compound  space group  case  method  remark  result
HfSe6SnZr  P3m1, no. 156  at the lattice parameters of ZrTiSnSe6  rev-vdW-DF2  doubtful: the gap is so narrow that the bands may be crossed or inverted  calculated smallest direct gap 0.765 eV
Sr4Ag3Sn  Pmm2  +2% biaxial strain in the (001) plane  CHGNet 0.3.0 (machine-learned potential)  -  energy relative to the unstrained cell 2.476 meV/atom; mean in-plane stress, positive in tension 0.623 GPa
Al7As6InP2  Pm, no. 6  -  PET-OMAD-S (machine-learned potential)  -  bulk modulus 69 GPa
I6PbPd  R-3m, no. 166  -0.75% biaxial strain parallel to (0001)  PET-MAD-S 1.6 (machine-learned potential)  -  volume 40.4 Å³ per atom